DFT results

| compound | space group | system | method | remark | result | lab value |
|---|---|---|---|---|---|---|
| lithium gallium oxide (LiGaO₂) | Pna2₁ | - | DFT (LDA) | - | calculated density 4.400 g/cm^3; ⟨d_NN⟩ 1.852 angstrom; unit-cell parameter a 5.325 angstrom; lattice parameter b 6.249 angstrom; lattice parameter c 4.930 angstrom; minimum Ga–neighbor distance d_min 1.827 angstrom | density = 4.187 g/cm³ (orthorhombic, point group mm2, single crystal), a = 5.406, c = 5.013 Å (on the paper's own axes) |
| SrMnO3 | Pm-3m | - | RPBE | not the ground state | total magnetic moment per atom 0.61 Bohr magnetons per atom | - |
| Ti5Ge3 | P63/mcm | -1% biaxial strain in the (11-20) plane | DFT (PBEsol) | - | out-of-plane strain normal to (11-20) 0.662 % | - |
| lead hafnium tin oxide (Pb₂HfSnO₆) | P4/mmm | - | MACE-MPA-0 (machine-learned potential) | - | V/N 14.1 A^3/atom | - |
| yavapaiite-type BaMoP₂O₈ | - | under biaxial strain of -1% in the (001) plane | DFT (LDA) | - | total magnetic moment per atom 0.17 Bohr magnetons per atom | - |
| β-GaN | - | under biaxial strain of -2.4% in the (001) plane | DFT (PBEsol) | - | calculated density 6.264 g/cm^3; ⟨d_NN⟩ 1.933 angstrom; minimum distance from Ga to its nearest neighbors 1.933 angstrom; d_max from Ga to its first coordination shell 1.933 angstrom; out-of-plane strain normal to (001) 2.511 % | unstrained GaN (zincblende, F-43m): density = 6.095 g/cm³ |
| monoclinic BaBiO₃ | C2/m | [010] axis strained uniaxially by +0.5% | DFT (r2SCAN) | - | theoretical energy gap 0.29 eV | - |
| intermetallic MgZn | P-6m2 | - | DFT (PBEsol) | - | lowest optical phonon frequency at Γ (imaginary shown as negative) 161.6 cm^-1 | - |
| calcium tin oxide (CaSnO₂) | P4mm | - | DFT (r2SCAN) | - | bulk modulus B_0 37 GPa | - |
| C15 CsBi₂ | - | cell parameters taken from RbBi₂ | WC | - | theoretical energy gap 0.00 eV | unstrained CsBi2 (Fd-3m): band gap = 0 eV (a metal, no gap) |
| TiSiC2 | P3m1 | +2.4% biaxial strain in the (0001) plane, other dimensions held | PET-OMAD-S (machine-learned potential) | - | E_strain 16.75 meV per atom; average in-plane stress (tensile positive) 9.298 GPa | - |
| silver lithium bismuth oxide (AgLiBi₂O₆) | R3 | - | DFT (PBEsol) | - | V/N 12.9 A^3/atom | - |
| hafnium zirconium molybdenum nitride (HfZr₃Mo₂N₆) | P-3m1 | under biaxial strain of +0.5% in the (11-20) plane | DFT (PBEsol) | - | V/N 11.3 A^3/atom | - |
| CSi3O8 | P3m1 | - | SevenNet-l3i5 (machine-learned potential) | - | V/N 15.3 A^3/atom | - |
| HfPtSi | F-43m | +2% biaxial strain in the (110) plane, other dimensions held | DFT (PBE) | - | ⟨d_NN⟩ 2.660 angstrom; minimum distance from Hf to its nearest neighbors 2.669 angstrom; d_max from Hf to its first coordination shell 2.681 angstrom | - |
| pyrochlore Lu₂Zr₂O₇ | - | - | MACE-MPA-0 (machine-learned potential) | - | polycrystalline shear modulus in the Voigt-Reuss-Hill approximation 87.07 GPa; E_Hill 222.4 GPa; C11 315.0 GPa; C12 91.62 GPa; C44 73.66 GPa; Voigt-Reuss-Hill Poisson ratio ν_VRH 0.277 | - |
| Mg₂PCl | R3m | - | DFT (r2SCAN) | doubtful: it includes the strain energy of another functional's geometry | E_form -1.02 eV/atom | - |
| Cd₂BVO₆ | R3 | - | PET-OMat-S (machine-learned potential) | - | C11 154.7 GPa; C12 97.02 GPa; C13 45.84 GPa; C33 148.7 GPa; C44 1.85 GPa | - |
| scandium aluminum indium nitride (Sc₃Al₂InN₆) | P31m | - | DFT (PBEsol) | - | electron effective mass m* 0.30 m₀ | - |
| tungsten molybdenum sulfide (WMoS₄) | P-6m2 | - | PBEsol+SOC | - | electron effective mass m* 0.53 m₀ | - |
| Si₂GeO₆ | C222 | - | DFT (LDA) | - | theoretical energy gap 4.48 eV | - |
| Au₂ClBr | P4/mmm | - | DFT (PBEsol) | without LO-TO splitting | highest Γ-point phonon frequency 200 cm^-1 | - |
| cobalt lead carbide (Co₃PbC) | Pm-3m | - | DFT (PBE) | - | bulk modulus B_0 181 GPa | - |
| dhcp Al | - | (0001) plane strained biaxially by +3%, remaining dimensions unchanged | PW91 | - | electronic density of states near the Fermi level (within about 0.2 eV) 0.437 states/eV per atom; mean Fermi speed 12.74 10⁵ m/s | - |